First-principles data

r²SCAN predicts that phosphorus replacing oxygen in ordered Mg0.75Zn0.25O (No. 215) (1 in 16) has a calculated widest gap near the Fermi level of 1.630 eV and a calculated gap between filled and empty levels of 0.000 eV. GGA-PBEsol gives magnesium silicide(10-10) surface (No. 189) (6.1 Å film) a surface energy of 1.02 J/m2. r²SCAN gives Mg4Pt4ZnIn3 (No. 215) a density of 8.721 g/cm³, a mean distance to the nearest neighbour of 2.691 Å, a lattice constant a of 6.258 Å, a mean distance from In to its 4 nearest neighbours of 2.730 Å and a mean distance from Zn to its 4 nearest neighbours of 2.653 Å. r²SCAN gives Y6AsSb5 (No. 12) a calculated band gap of 0.00 eV. DFT-LDA gives TiZn (No. 123) a density of states within about 0.2 eV of the Fermi level of 1.071 states/eV per atom and a mean Fermi velocity of 3.055 10⁵ m/s. HSE predicts that a neutral Mg vacancy in MgRh4Zn2In (P4/mmm) (32-atom cell, from the pure elements) (remark: doubtful: it includes the strain energy of another functional's geometry) has a defect formation energy of 3.86 eV. r2SCAN+D3(BJ) gives tellurium replacing iodine in zirconium triiodide (No. 193) (16.7% Te) (remark: doubtful) a net spin moment of the cell of 0.500 μB and a largest spin moment on one atom of 0.156 μB. rSCAN predicts that Sn2BiSbTe5 (Cm) (remark: doubtful: it includes the strain energy of another functional's geometry) has an energy of formation of -0.19 eV/atom.